With AM05, we obtain for Rb₂ZnCl₄ (rubidium zinc chloride) (I4/mmm) a Voigt–Reuss–Hill shear modulus of 9.66 GPa, a Hill-averaged Young's modulus of 24.99 GPa, a single-crystal elastic constant C11 of 39.67 GPa, a single-crystal elastic constant C12 of 7.65 GPa and a single-crystal elastic constant C13 of 12.36 GPa. Calculations on Ba2Zn4Bi3P (C222) (-1.5% biaxial strain in the (001) plane) with GGA-PBEsol yield a volume of 24.8 Å^3/atom. With HISS, we obtain for GeSi₅C₆ (P31m) (at the lattice parameters of SnSi₅C₆) a calculated Eg of 3.78 eV. Calculations on Ca6ZrSe8 (Fm-3m) with r²SCAN (remark: without LO-TO splitting) yield a highest phonon wavenumber at q = 0 (without LO–TO splitting) of 263 1/cm. With r²SCAN, we obtain for GaAuPt (P6₃/mmc) a ΔHf of -0.23 eV atom⁻¹. With GW (G0W0 from HSE06), we obtain for SrH₂CdO₂Cl₂ (P3m1) a calculated smallest direct gap of 5.993 eV. Calculations on TiIr3O8 (R-3) with GGA-PBEsol (remark: without LO-TO splitting) yield a highest phonon wavenumber at q = 0 (without LO–TO splitting) of 681 1/cm. Calculations on GaMn₂LiO₄ (I4̄2m) with mBJ (remark: not the ground state) yield a highest spin magnetic moment among all atomic sites of 4.441 μ_B. With HSE, we obtain for AgCNS (R3m) a calculated smallest direct gap of 3.803 eV. With SCAN+rVV10, we obtain for Pd2PtTeS5 (Cm) a mean density of states in a window of roughly ±0.4 eV centred on EF of 0.234 states/eV per atom and a Pt₃TeS₅–Pd₃TeS₅ mixing energy (Cm endmembers as reference) of -12.99 meV atom⁻¹. With r²SCAN, we obtain for CuHf₃ (P4/mmm) (at the lattice parameters of Hf₃Pd) (remark: without LO-TO splitting) a highest phonon wavenumber at q = 0 (without LO–TO splitting) of 150 1/cm. Calculations on WZrHf₂N₄ (P3m1) with DFT-LDA yield a mean density of states in a window of roughly ±0.2 eV centred on EF of 0.395 states/eV per atom.